First-principles data

r²SCAN run on MoPt2-type VPt2, at 300 K finished: median heat-carrier speed in the least thermally conductive direction = 1.7 km s⁻¹, median τ of heat-carrying phonons along the direction of lowest κ = 12 ps
r²SCAN run on SrVO3Cl [Pnma], at 300 K finished: median heat-carrier speed in the least thermally conductive direction = 1.9 km s⁻¹, median τ of heat-carrying phonons along the direction of lowest κ = 3.6 ps
r²SCAN run on α-Nb2C [Pnma], at 300 K finished: median velocity of phonons carrying heat along the best-conducting direction = 1.8 km s⁻¹, median lifetime of heat-carrying phonons along the direction of highest thermal conductivity = 62 ps
r²SCAN+rVV10 run on PtAsS4 [C2/m], at 300 K finished: median velocity of phonons carrying heat along the best-conducting direction = 2.6 km s⁻¹, median lifetime of heat-carrying phonons along the direction of highest thermal conductivity = 11 ps
r²SCAN+rVV10 run on TeO2 [C2/c], at 600 K finished: median heat-carrier speed in the least thermally conductive direction = 1.2 km s⁻¹, median τ of heat-carrying phonons along the direction of lowest κ = 4.9 ps
r²SCAN run on PdSeO4 [C2/c], at 600 K finished: median velocity of phonons carrying heat along the best-conducting direction = 2.4 km s⁻¹, median lifetime of heat-carrying phonons along the direction of highest thermal conductivity = 5.1 ps
r²SCAN+rVV10 run on monoclinic GeAs [C2/m], at 300 K finished: median velocity of phonons carrying heat along the best-conducting direction = 1.9 km s⁻¹, median lifetime of heat-carrying phonons along the direction of highest thermal conductivity = 36 ps
r²SCAN+rVV10 run on Mg2P2Se6 [C2/m], at 600 K finished: median velocity of phonons carrying heat along the best-conducting direction = 2.2 km s⁻¹, median lifetime of heat-carrying phonons along the direction of highest thermal conductivity = 9.1 ps
r²SCAN+rVV10 run on TiGeTe6 [C2/m], at 600 K finished: median heat-carrier speed in the least thermally conductive direction = 1.0 km s⁻¹, median τ of heat-carrying phonons along the direction of lowest κ = 30 ps
r²SCAN+rVV10 run on CrTi2S6 [C2/m], at 600 K finished: median heat-carrier speed in the least thermally conductive direction = 1.9 km s⁻¹, median τ of heat-carrying phonons along the direction of lowest κ = 9.9 ps
r²SCAN+U run on CaMnSbO6 [P-31c], at 600 K finished: median heat-carrier speed in the least thermally conductive direction = 1.9 km s⁻¹, median τ of heat-carrying phonons along the direction of lowest κ = 4.6 ps
r²SCAN run on CaB2S4 [Pbcn], at 300 K finished: median velocity of phonons carrying heat along the best-conducting direction = 2.6 km s⁻¹, median lifetime of heat-carrying phonons along the direction of highest thermal conductivity = 1.0 ps